| crystal | symmetry | system | theory | result |
|---|---|---|---|---|
| praseodymium hafnium arsenide PrHfAs | P4/nmm, no. 129 | - | r2SCAN+rVV10 | atomic volume 23.6 Å^3/atom |
| LiNO2 | Imm2, no. 44 | - | HSE06 | magnetic moment per atom 0.00 Bohr magnetons per atom |
| potassium gold bromide KAuBr2 | Pa-3, no. 205 | - | r2SCAN | bulk modulus K 10 GPa |
| yttrium niobium beryllium sulfide Y2NbBe4S | P3m1, no. 156 | - | r2SCAN | calculated VBM–CBM gap 0.00 eV |
| lithium manganese vanadium oxide Li2MnVO4 | P2/m, no. 10 | - | r2SCAN+U | calculated VBM–CBM gap 0.11 eV |
| RbNaP2O6 | P1, no. 1 | - | r2SCAN | magnetic moment per atom 0.00 Bohr magnetons per atom |
| Cr2SbO6 | P-31c | - | PBE | ρ 5.67 g/cm3; energy relative to competing phases 117 meV per atom; cohesive energy per atom 4.89 eV/atom; density of states at the Fermi level 0.53 per eV per atom |
| lanthanum nickel platinum boride LaNi2PtB | Imma, no. 74 | - | r2SCAN | magnetic moment per atom 0.00 Bohr magnetons per atom |
| barium strontium titanium oxide BaSrTiO4 | Cmcm, no. 63 | - | an optimally tuned hybrid (PBE-based, with a spin-orbit correction) | calculated difference between the minimum direct gap and the fundamental gap with the optimally tuned hybrid functional 0.00 eV |
| KAu3As2 | P1 | - | the learned potential PET-MAD, at its own relaxed structure and not DFT's | volume of the structure optimised with an ML potential alone 30.80 Å^3/atom; formation energy after relaxation with a machine-learned potential only -0.255 eV/atom; E_hull (ML potential only, no DFT relaxation) 19 meV per atom |
| manganese germanide Mn4Ge | I4/m, no. 87 | - | r2SCAN | magnetic moment per atom 0.00 Bohr magnetons per atom |
| cesium silver bismuth chloride Cs2AgBiCl6 | P-3m1, no. 164 | - | the RPA on formation and cohesion (on PBEsol's orbitals) | RPA formation energy -1.49 eV/atom; cohesive energy E_coh from ACFDT-RPA 2.78 eV/atom |
| Ag2Pd3Se4 | P21/c | - | HSE06 | calculated smallest direct gap 0.54 eV |
| niobium manganese boride Nb2MnB2 | P4/mbm, no. 127 | - | r2SCAN | calculated VBM–CBM gap 0.00 eV |
| cesium lutetium bismuth fluoride CsLuBiF7 | Cmcm, no. 63 | - | HSE06 | magnetic moment per atom 0.00 Bohr magnetons per atom |
| thallium lanthanum manganese oxide TlLaMnO4 | P4/nmm, no. 129 | - | r2SCAN+rVV10 | ρ 7.74 g/cm3; cohesive energy per atom 5.47 eV/atom |
| Ca(O2)2 | P4/mmm, no. 123 | - | r2SCAN | maximum magnetic moment on an individual atom 0.27 μB; μ_0M_s 0.00 T; magnetic energy difference ΔE = E_other − EFM (lowest-energy other order) -17.6 meV per magnetic atom |
| rubidium potassium sodium phosphide RbKNa4P2 | P4/mmm, no. 123 | - | r2SCAN | formation energy -0.39 eV/atom |
| Zr3I5Cl | P21/m, no. 11 | - | HSE06 | calculated VBM–CBM gap 0.75 eV |
| lanthanum rhodium germanide La2Rh3Ge5 | Ibam, no. 72 | compare: mixture | LDA | DFT-LDA atomic volume 17.97 Å^3/atom; E_f (LDA) -0.888 eV/atom |
| manganese boride Mn3B10 | P2/m, no. 10 | double counting: fixed, kelvin: 600 | PBEsol+DMFT at 600 K with a fixed double counting, paramagnetic | gap in the paramagnetic DMFT spectral function 0.0 eV; DMFT mass enhancement 1/Z 1.7; Sommerfeld constant per formula unit calculated within DMFT 17.0 mJ/(mol K²); largest long-lived local moment of the paramagnet along a single axis from dynamical mean-field theory 0.5 μB; largest single-axis instantaneous local moment from dynamical mean-field theory 1.84 μB |
| alpha-FeMoO4 | - | - | r2SCAN+U | atomic volume 12.9 Å^3/atom |
| zirconium beryllium hydride Zr2Be4H3 | P-6m2, no. 187 | - | PBE | atomic volume 9.2 Å^3/atom |
| matlockite-type CaBrF | - | - | HSE06 | atomic volume 22.1 Å^3/atom |
| sodium silver chloride NaAgCl4 | I4/mcm, no. 140 | - | HSEsol | calculated VBM–CBM gap 1.62 eV |
| rubidium manganese iodide Rb2MnI6 | P-3m1, no. 164 | - | PBE | ρ 3.88 g/cm3; energy relative to competing phases 45 meV per atom; cohesive energy per atom 2.28 eV/atom |
| SnGeTe2 | Cm, no. 8 | - | rev-vdW-DF2 | formation energy -0.20 eV/atom |
| NaBa2InS4 | Ama2 | - | r2SCAN+rVV10 | atomic volume 25.9 Å^3/atom |
| lanthanum manganese rhodium germanide LaMnRhGe2 | I-4m2, no. 119 | - | r2SCAN | formation energy -0.81 eV/atom |
| sodium gallium tin sulfide NaGaSn2S6 | I-42d, no. 122 | - | r2SCAN | formation energy -0.70 eV/atom |
| Ni2TaTe3 | P21/m | - | r2SCAN+rVV10 | atomic volume 22.8 Å^3/atom |
| Cs2SnI2Br4 | I4/mmm, no. 139 | - | r2SCAN | ρ 4.40 g/cm3; energy relative to competing phases 7 meV per atom; cohesive energy per atom 2.70 eV/atom |